DFT results

| crystal | space group | functional | theoretical band gap [eV] |
|---|---|---|---|
| monoclinic Pt2Ga3 | C2/m | HSE12s+SOC | 0.0 |